Computed values

crystal; space group; theory; result
AlRuY; Pbcm; r2SCAN; "hyperbolic spectral bandwidth Δ(ħω) 0.00 eV; mean imaginary dielectric constant ε₂ due to interband transitions at wavelengths of 800 to 2500 nm 34"
Ni2ZnGe; Fm-3m; r2SCAN; "reflectance at a wavelength of 450 nm 48 %; reflectance at a wavelength of 550 nm 42 %; reflectance at a wavelength of 633 nm 36 %; reflectance at a wavelength of 650 nm 37 %"
Cu₂NbSi₄Ti; P4mm; r2SCAN; mean imaginary dielectric constant ε₂ due to interband transitions at wavelengths of 800 to 2500 nm 27
Ga₂Na₂O₃; C2/m; r2SCAN; atomic volume 13.1 Å³/atom